We ran HSE06 on Br on N's site in GaAl7N8 in Cm (an ordered alloy, on the 4b site with 3 Al + 1 Ga neighbours at a mean 1.90 Å) and found that its distance from the Br atom to its nearest neighbour, Al (charge +2) is 2.34 Å, its displacement of the Br atom from the lattice site (charge +2) is 0.11 Å, its distance from the Br atom to its nearest neighbour, Al (charge +1) is 2.34 Å, its displacement of the Br atom from the lattice site (charge +1) is 0.15 Å, its distance from the Br atom to its nearest neighbour, Al (charge 0) is 2.34 Å and its displacement of the Br atom from the lattice site (charge 0) is 0.19 Å.